formula & symmetry & case & lab value & theory & remark & result \\
\hline
Ge2BiSb3Te8 & Pm, monoclinic & - & - & DFT (PBEsol) & - & calculated band gap 0.00 eV \\
RuBi2FeO6 & C2/m & - & - & DFT (PBEsol) & doubtful & density of states within about 0.2 eV of the Fermi level 0.627 states/eV per atom \\
PtPdGeSi & P21/m & +0.5% biaxial strain in the (100) plane & - & TPSS & - & density of states within about 0.2 eV of the Fermi level 0.275 states/eV per atom; energy relative to the unstrained cell 0.534 meV/atom; mean in-plane stress, positive in tension 1.134 GPa \\
cubic HfO2 & - & - & HfO2 (phase not stated): smallest direct gap = 5.9 eV & GW (G0W0 from PBEsol) & - & calculated smallest direct gap 5.346 eV \\
CoAuAg2 & Pmm2, orthorhombic & in the ferromagnetic phase & - & DFT (LDA) & doubtful: it includes the strain energy of another functional's geometry & energy of formation 0.29 eV/atom \\
Bi2SSeTe & - & ultrathin sheet & - & PBE+SOC & doubtful & ionization energy 6.03 eV \\
ScNbSe6 & - & ultrathin sheet, in the LuNbSe6 lattice & - & DFT (r2SCAN) & doubtful & work function 5.75 eV \\
ordered W0.5Mo0.5Te2 & P-3m1, trigonal & +1.5% (0001) biaxial strain & - & LDA (VWN) & - & calculated band gap 0.66 eV \\